DFT results

isolated neutral He–F diatomic system, state: lowest found, energy reference: free atoms; scalar-relativistic r²SCAN (remark: not checked against measurements); interaction energy (0.05 Å apart): 3830.4 eV; interaction energy (0.07 Å apart): 2469.2 eV; interaction energy (0.1 Å apart): 1501.7 eV; interaction energy (0.125 Å apart): 1073.4 eV; interaction energy (0.15 Å apart): 798.6 eV; interaction energy (0.2 Å apart): 473.2 eV
F adatom on a freestanding GaTe monolayer; rev-vdW-DF2 (remark: the same atoms are lower as another defect; not checked against measurements); formation energy when neutral (from F2 gas): -1.59 eV
gas-phase reaction Hf(NMe2)(OiPr)3 → Hf(OiPr)3 + NMe2; ωB97M-V//PBE0-D3(BJ) (remark: not checked against measurements); bond dissociation enthalpy at 298 K: 379.7 kJ/mol; Gibbs energy of reaction at 298 K and 1 bar: 319 kJ/mol; Gibbs energy of reaction at 500 K and 1 bar: 276 kJ/mol; Gibbs energy of reaction at 700 K and 1 bar: 234 kJ/mol
wet-etch step in which aqueous HF2⁻ breaks the Si-O bond of SiF2-O in a SiF2O(SiH2O)2 ring model of strained SiO2, 1 M etchant plus 3 more explicit water molecules, associative channel, second alternative to the lowest channel identified; PBE0-D3(BJ)/SMD//B3LYP-D4 (remark: this method missed its lab check); Gibbs energy barrier at 25 °C (largest rise from the reactants or any minimum reached first): 30.6 kJ/mol
ionization equilibrium [VO(O2)(OH)2]⁻ ⇌ H⁺ + [VO2(O2)(OH)]²⁻ in water, ligand, in any protonation state: peroxide; r²SCAN-D4/SMD//B3LYP-D4 with 12 explicit outer waters (remark: the same calculation in ωB97M-V/SMD missed its lab check; the method's mean absolute error on like measurements is 2.6 log units); pKa at 25 °C: 4.7
the gas-phase dissociative ionization e⁻ + Rh(OAc)2 → Rh(OAc)⁺ + OAc + 2 e⁻; PBE0-D3(BJ)//ωB97X-D3(BJ) (remark: not checked against measurements); thermochemical threshold energy at 0 K: 11.75 eV
diamond-cubic Ge [Fd-3m], Hg on Ge's site, net spin 2 μB at charge 0 and 1 μB at charge -1; DD-r²SCAN (remark: the spin is unsure; depends on the cell's size; such values missed their lab check); emission width at 0 K (electron capture at charge 0): 0.05 eV; emission width at 0 K (hole capture at charge -1): 0.04 eV
T-phase (P42/nmc) HfO2 (101) film with 5 layers of metal ions and vacuum on both sides, indexed with a = 3.6 Å, b = 3.6 Å, c = 5.2 Å, coverage of 1 HF per 45 Å² on each surface; r²SCAN+rVV10 (remark: not checked against measurements); effective coordination number in cation layer 1 (counted from the surface, mean of both faces): 5.9; effective coordination number in cation layer 2 (counted from the surface, mean of both faces): 6.9; effective coordination number in cation layer 3 (counted from the surface, mean of both faces): 6.9
orthorhombic Ca2InN [Cmcm], DFT-r2SCAN optimised structure, a0 < c0 < b0; HSE06 + Boltzmann transport with a constant mean free path (remark: the same calculation in r2SCAN missed its lab check; so anisotropic that a polycrystal's value can lie far from the mean; numerically unsure, as it hardly conducts in one direction); ordinary weak-field Hall coefficient at 295 K (negative if electron-like) (field along a): 8.07 ×10⁻¹⁰ m³/C; ordinary weak-field Hall coefficient at 295 K (negative if electron-like) (field along b): 6.18 ×10⁻¹⁰ m³/C; ordinary weak-field Hall coefficient at 295 K (negative if electron-like) (field along c): 38.7 ×10⁻¹⁰ m³/C; ordinary weak-field Hall coefficient at 295 K (negative if electron-like) (averaged over directions): 17.7 ×10⁻¹⁰ m³/C
the gas-phase dissociation InH2(NMe2) → InH2 + NMe2; ωB97M-V//ωB97X-D3(BJ) (remark: not checked against measurements); bond dissociation energy at 0 K: 2.70 eV
gas-phase reaction Al(vinyl)3 → Al(vinyl)2 + vinyl; a collision-limit estimate on PBE0-D3(BJ) (remark: not checked against measurements); log10 of an upper bound on the high-pressure rate constant in s⁻¹ (200 °C): -21.3; log10 of an upper bound on the high-pressure rate constant in s⁻¹ (300 °C): -14.2; log10 of an upper bound on the high-pressure rate constant in s⁻¹ (400 °C): -9.2
hexagonal MoP [P-6m2], suspended 0.48 nm diameter [2-1-10]-oriented nanowire, 4-atom Mo2P2 repeat unit; RPBE on rescaled r²SCAN geometries (remark: not checked against measurements); excess energy over the bulk crystal (0 K): 1.444 eV/atom; excess energy per nominal surface area (0 K): 1.89 J/m²